## CoNiGa2 (space group No. 123), 3 + 3 superlattice
PBEsol+SOC results
D(E) averaged from about 0.4 eV below to about 0.4 eV above E_F: 0.530 states/eV per atom
largest local magnetic moment (spin contribution): 0.302 μB
maximum magnitude of the site-projected orbital moment: 0.015 μB

## TaAg (space group No. 67)
DFT (r2SCAN) results
D(E) averaged from about 0.4 eV below to about 0.4 eV above E_F: 0.677 states/eV per atom